Calculated properties

1. CuAsSe2 in P-4m2: PET-OMat-S (machine-learned potential) volume 23.7 Å³/atom
2. KLiNb2O6 in R3m, biaxially strained by +0.8% in the (0001) plane: r2SCAN volume 15.8 Å³/atom
3. Pb3SSe2 in I4/mmm: PBEsol volume 27.5 Å³/atom
4. MoPtNiAl3 in Amm2, +2.4% strain applied along the [100] axis: r2SCAN volume 13.9 Å³/atom